DFT results

HSE06@PBE predicts that a neutral tellurium-site vacancy in a sheet of InGaSeTe (36-atom cell) (remark: doubtful) has an electron affinity (EA) of 3.79 eV.
HSE06@PBE predicts that a sheet of Bi2S3 in R-3m (2 layers) has an electron affinity (EA) of 5.11 eV.
GGA-PBEsol gives the (100) surface of Mg4ZnO5 in C2/m (17.2 Å film) an electron affinity (EA) of 4.01 eV.
PBE+rVV10L predicts that a sheet of GeP in C2/m, #12 (1 layer) (remark: doubtful: the result may owe much to the strain of another method's geometry) has an electron affinity (EA) of 4.15 eV.